Within rev-vdW-DF2//r²SCAN+rVV10, the etch step (*O)SiF3 + HCl(g) → *OH + SiClF3(g) (HCl breaking the last Si-O back bond; once the site has reacted with 3 HF) on bare α-quartz SiO2(0001) closed by siloxane bridges (A_cell = 1.44 nm²) (remark: r2SCAN+rVV10 missed its lab check on barriers) is found to have a barrier height ΔE‡ above the adsorbed pre-reaction complex of 1.25 eV, a TS energy relative to isolated reactants of 1.03 eV, a reverse barrier from the adsorbed products of 1.06 eV and a maximum energy increase from any state to any later state along the reaction path, counting desorption of 1.25 eV.